| crystal | space group | case | functional | remark | net magnetic moment μ [μB per atom] |
|---|---|---|---|---|---|
| LaDyCo$_4$B$_2$C$_2$ | No. 38 | (1,1) superlattice | HSE06 hybrid DFT | not the ground state | 0.5 |
| ZrVTe$_4$ | No. 164 | (2,2) superlattice | DFT-LDA | - | 0.2 |
| FePdNi$_4$ | No. 164 | (1,1) superlattice | r2SCAN meta-GGA | - | 1.0 |
| Co$_3$Ga | No. 139 | - | DFT-LDA | - | 0.9 |